Computed values

monoclinic BiCo3O8 (space group C2/m); r²SCAN+U; electron density of states mass: 1.2 m_e; effective density of conduction states at 300 K: 3.4e+19 per cm³; distance to the next conduction band of its spin: 0.09 eV; hole mass: 2.7 m_e; hole density of states mass: 3.9 m_e; effective density of valence states at 300 K: 1.9e+20 per cm³
SrMg2Bi2 (space group P-3m1); r²SCAN+rVV10; electron density of states mass: 0.28 m_e; effective density of conduction states at 300 K: 3.7e+18 per cm³; distance to the next conduction band: 0.30 eV; hole mass: 0.44 m_e; hole density of states mass: 0.96 m_e; effective density of valence states at 300 K: 2.3e+19 per cm³
triclinic ZnCoGe2O6 (space group P-1); r²SCAN+U; electron density of states mass: 0.32 m_e; effective density of conduction states at 300 K: 4.6e+18 per cm³; distance to the next conduction band of its spin: 1.40 eV; hole density of states mass: 21 m_e; effective density of valence states at 300 K: 2.5e+21 per cm³; distance to the next valence band of its spin: 0.01 eV
triclinic C16H17ClO (space group P-1); r²SCAN+rVV10; electron density of states mass: 5.4 m_e; effective density of conduction states at 300 K: 3.1e+20 per cm³; distance to the next conduction band: 0.03 eV; hole mass: 6.0 m_e; hole density of states mass: 6.0 m_e; effective density of valence states at 300 K: 3.7e+20 per cm³
monoclinic Na2CoGeO4 (space group Pc); r²SCAN+U; electron density of states mass: 0.24 m_e; effective density of conduction states at 300 K: 3e+18 per cm³; distance to the next conduction band of its spin: 3.21 eV; distance to the conduction bottom of the other spin: 0.21 eV; hole mass: 11 m_e; hole density of states mass: 9.0 m_e
Li3Ho2ErSe6 (space group C2/m); r²SCAN; electron density of states mass: 1.2 m_e; effective density of conduction states at 300 K: 3.1e+19 per cm³; distance to the next conduction band: 0.57 eV; hole mass: 0.77 m_e; hole density of states mass: 2.2 m_e; effective density of valence states at 300 K: 8.2e+19 per cm³
trigonal SrSmInBr6 (space group P-31c); r²SCAN+rVV10; electron density of states mass: 2.8 m_e; effective density of conduction states at 300 K: 1.2e+20 per cm³; distance to the next conduction band: 0.03 eV; hole mass: 0.79 m_e; hole density of states mass: 0.75 m_e; effective density of valence states at 300 K: 1.6e+19 per cm³
monoclinic C14H12CuN4O4 (space group P21/c); r²SCAN+rVV10; electron density of states mass: 15 m_e; effective density of conduction states at 300 K: 1.4e+21 per cm³; distance to the next conduction band of its spin: 0.00 eV; distance to the conduction bottom of the other spin: 1.25 eV; hole density of states mass: 13 m_e; effective density of valence states at 300 K: 1.1e+21 per cm³
tetragonal ScIn(PO4)2 (space group I-4m2); r²SCAN; electron density of states mass: 0.56 m_e; effective density of conduction states at 300 K: 1e+19 per cm³; distance to the next conduction band: 0.48 eV; hole mass: 2.7 m_e; hole density of states mass: 3.8 m_e; effective density of valence states at 300 K: 1.9e+20 per cm³
monoclinic NaV(HPO4)2 (space group C2/c); r²SCAN+U; electron density of states mass: 16 m_e; effective density of conduction states at 300 K: 1.6e+21 per cm³; distance to the next conduction band of its spin: 0.00 eV; hole mass: 19 m_e; hole density of states mass: 14 m_e; effective density of valence states at 300 K: 1.3e+21 per cm³
monocalcium silicate-walstromite; r²SCAN; electron density of states mass: 0.51 m_e; effective density of conduction states at 300 K: 9e+18 per cm³; distance to the next conduction band: 1.09 eV; hole mass: 3.1 m_e; hole density of states mass: 7.7 m_e; effective density of valence states at 300 K: 5.3e+20 per cm³
trigonal AgHg2PaBr6 (space group P-3m1); r²SCAN+rVV10; electron density of states mass: 26 m_e; effective density of conduction states at 300 K: 3.3e+21 per cm³; distance to the next conduction band: 0.25 eV; hole mass: 1.6 m_e; hole density of states mass: 4.0 m_e; effective density of valence states at 300 K: 2e+20 per cm³